cubic NPPb3 in Pm-3m, No. 221 by DFT (PBEsol) => mean atomic volume 23.6 Å³ per atom
hexagonal BiCr2P in P-6m2, No. 187 by r2SCAN+rVV10 => calculated band gap 0.00 eV
monoclinic Al2MoW in C2/m, No. 12 by DFT (PBEsol) => near-Fermi-level density of states (DOS, window half-width ≈ 0.2 eV) 0.514 states/eV per atom, mean Fermi velocity ⟨v_F⟩ 6.466 10⁵ m/s
monoclinic Ge5N8Si in Pm, No. 6, +3% equibiaxial strain in (001), other strain components zero by DFT (PBE) => mean NN distance 1.859 angstrom, minimum distance from Ge to its nearest neighbors 1.871 angstrom, largest Ge–ligand distance in the first coordination shell 1.929 angstrom
HfVP2 in Imm2 by SCAN (remark: doubtful: it includes the strain energy of another functional's geometry) => ΔH_f -0.97 eV/atom
monoclinic N2NbTa in C2/m, No. 12 by DFT (r2SCAN) => mean atomic volume 10.8 Å³ per atom
Zn4S3Te in Cm by PET-MAD-S 1.6 (machine-learned potential) => ΔH_f -0.85 eV/atom
rhombohedral yttria in R-3c, No. 167, -1.5% equibiaxial strain in (0001) by DFT (PBEsol) => strain energy per atom 6.176 meV atom⁻¹, average of the two in-plane principal stresses (tension taken as positive) -4.641 GPa